Simulation summary

theta-TaN, oxygen in an interstitial position (O$_{i}$) by DFT-r2SCAN => E$_{b}$ of one added O atom 0.00 eV, excess volume of the cell with one added O atom over the pristine cell 10.3 Å3, net spin moment change of the simulation cell after inserting one oxygen atom 0.00 μB
SmCo4B4 (samarium cobalt boride) (space group No. 86) by DFT-r2SCAN => mean atomic volume 10.2 Å³ per atom
ilmenite-type LiAsO3 (space group R-3) by DFT-r2SCAN => depth of the in-gap state of the self-trapped hole 2.34 eV, self-trapping energy of the hole polaron 0.95 eV
Zr6MnBi2 (space group P-62m) by DFT-r2SCAN => K$_{0}$ 99 GPa
Mg$_{8}$Sc$_{15}$SbO$_{32}$ (space group R$\bar{3}$m) by r²SCAN0 => theoretical electronic band gap 4.13 eV
L12 Cu$_{3}$Ag(110) surface by DFT-r2SCAN => E$_{surf}$ 1.46 J m-2
Mn$_{9}$FeCo$_{8}$Al$_{18}$ (space group C2/m) by DFT-PBEsol => enthalpy of formation -0.39 eV atom⁻¹
HfTiZnN (space group Cmcm) by DFT-r2SCAN => modulus of rigidity 114 GPa, Young's modulus 280 GPa
CdSc$_{2}$O$_{4}$ (space group Pnma) by DFT-r2SCAN => modulus of rigidity 63 GPa, Young's modulus 167 GPa
ordered BeSn$_{0.125}$Ge$_{0.875}$As$_{0.5}$P$_{1.5}$ (space group P1) by r²SCANh => mean atomic volume 18.2 Å³ per atom
MgIn$_{7}$Nb$_{8}$F$_{48}$ (space group R$\bar{3}$) by DFT-PBEsol (remark: the magnetic order is undecided) => largest site-resolved magnetic moment 0.08 μB, saturation magnetic polarisation J$_{s}$ 0.01 T, unsigned degree of spin polarisation at E$_{F}$ 97 %
TmPt$_{7}$ (space group Fm$\bar{3}$m) by DFT-r2SCAN => enthalpy of formation -0.56 eV atom⁻¹